Simulation summary

With HSE06-D3(BJ)//r²SCAN+rVV10 with a CCSD(T) cluster correction, we obtain for the etch step (*CH2)SiF2(CH3) + HF(g) + NH3(g) → *CH3 + NH3(g) + SiF3(CH3)(g) (HF breaking the last Si-C back bond, with NH3 as the proton's relay) on hydroxylated α-cristobalite SiO2(101) (4.9 OH/nm², single silanols) (1.63 nm² surface cell) (remark: not checked against measurements; a lower adsorbed state, with the proton already passed, may exist) a co-adsorption energy of both molecules before reaction (negative if bound) of -1.28 eV.

Calculations on the point defect O_Si in diamond cubic silicon (chemical potentials referenced to the elemental phases) with HSE06 (remark: not checked against measurements) yield a formation energy with Fermi level in mid gap of -0.10 eV, a most stable charge with Fermi level in mid gap of 0.00 e, a formation energy with Fermi level at valence band top (charge 0) of -0.10 eV and a formation energy with Fermi level at valence band top (charge -1) of 0.72 eV.

Calculations on the reaction Mo(CO)6* → Mo(CO)5* + CO* on Mo(110) with rev-vdW-DF2 (remark: this method missed its lab check) yield an activation barrier from the adsorbed reactant of 0.08 eV and an energy of the transition state relative to the gas-phase reactant of -4.61 eV.

With LAK on r²SCAN geometries, we obtain for an O atom (bonded to 1 In and 2 Ga; 3.75 Å from the defect) at an O vacancy (charge +2; the missing O was bonded to 1 Ga and 2 Zn; nearest metals Ga at 2.0 Å, Zn at 2.1 Å, Zn at 2.7 Å, Ga at 3.1 Å and Ga at 3.1 Å) in amorphous InGaZnO4 (cooled at 3 K/ps) (remark: such values missed their lab check; a learned potential made the glass; the structure isn't a minimum in HSE06; includes a lasting rearrangement of the glass) a quadrupole coupling C_Q of ¹⁷O of 3.85 MHz.

With PBEsol, we obtain for the Ru impurity on the (111) surface of copper [No. 225] (ruthenium adatom in a threefold fcc hollow of the terrace, coverage of one atom per 7.6 Å of step, on unreconstructed vicinal (332) with terraces of width 11.7 Å and close-packed B steps exposing triangular microfacets) a height above the unrelaxed terrace of 1.74 Å and a shortest Ru-Cu distance of 2.37 Å.

Calculations on a Zn atom (bonded to 4 O; 3.42 Å from the defect) at an O vacancy (charge +2; the missing O was bonded to 4 Zn; nearest metals Zn at 2.2 Å, Zn at 2.6 Å, Zn at 3.0 Å, Ga at 3.1 Å and Zn at 3.2 Å) in amorphous Ga-Zn oxide (Ga:Zn = 1:2) with r²SCAN (remark: such values missed their lab check; a learned potential made the glass) yield a quadrupole coupling C_Q of ⁶⁷Zn of 17.9 MHz and a field-gradient asymmetry η of 0.56.

Calculations on I trapped at a vacancy of Al in CuAl2 [I4/mcm] (I next to 4 Cu and 11 Al) with RPBE on rescaled r²SCAN geometries (remark: not checked against measurements; the small cell strains the interstitial, raising its energy) yield a binding energy of interstitial I to the vacancy (positive if they attract, without zero-point energy) of 2.79 eV and a binding energy of interstitial I to the vacancy (positive if they attract, with zero-point energy from r2SCAN) of 2.79 eV.

With r²SCAN+rVV10, we obtain for non-polar orthorhombic (Pbcn) HfO2 with Ca on 3.12% of the cation sites, compensating vacancies on 1.56% of the O sites and uncompensated vacancies on 1.56% of the O sites (unstressed, disorder represented by a single Hf31CaO62 quasirandom cell) a mean Bader charge of Ca of 1.58 e, a mean Bader charge of Hf of 2.69 e and a mean Bader charge of O of -1.37 e.

Calculations on Cp-covered Ru(0001) (surface cell area 1.59 nm²) with rev-vdW-DF2 (remark: not checked against measurements; lies above a mixture of thinner and denser layers in rev-vdW-DF2) yield a mean formation energy per adsorbate (3.8 per nm², against CH4(g) and H2(g)) of 4.50 eV.

Calculations on BaPtIn2 [No. 63] (geometry optimized at the r²SCAN level, axis convention a < c < b) with LAK yield a product ρλ of resistivity and mean free path (constant mean free path, along a) of 23.4 ×10⁻¹⁶ Ω m², a product ρλ of resistivity and mean free path (constant mean free path, along b) of 24.6 ×10⁻¹⁶ Ω m², a product ρλ of resistivity and mean free path (constant mean free path, along c) of 19.0 ×10⁻¹⁶ Ω m² and a product ρλ of resistivity and mean free path (constant mean free path, from the conductivity's mean over directions) of 22.1 ×10⁻¹⁶ Ω m².

With HSE06, we obtain for C on Hf's site in HfO2 [Pca21] a distance from the C atom to its nearest neighbour, O (charge +4) of 1.24 Å, a displacement of the C atom from the lattice site (charge +4) of 1.14 Å, a distance from the C atom to its nearest neighbour, O (charge +3) of 1.26 Å, a displacement of the C atom from the lattice site (charge +3) of 1.28 Å, a distance from the C atom to its nearest neighbour, O (charge +2) of 1.27 Å and a displacement of the C atom from the lattice site (charge +2) of 1.28 Å.

With ωB97M-V//ωB97X-D3(BJ), we obtain for gaseous HfF2Cl (name: chlorodifluorohafnium) a Hf 6s share of the extra electron's orbital in the relaxed anion of 53 %, a Hf 5d share of the extra electron's orbital in the relaxed anion of 41 %, a share of the extra electron's orbital in the relaxed anion that lies outside the free atoms' occupied shells of 6 % and a root-mean-square radius of the extra electron's orbital in the relaxed anion of 2.1 Å.